Simulation summary

Crystal; Space group; Method; Formation enthalpy [eV/atom]
ordered Sn2Te2.5S0.5; C2/m; DFT (PBEsol); -0.19
ordered Ga0.8Al0.2As; I-4; MACE-MPA-0 (machine-learned potential); -0.38
As2 B3 In3 N4; Amm2; r²SCAN+D3(BJ); 0.00
As1 Bi1 Te3; C2/m; r²SCAN+D3(BJ); -0.09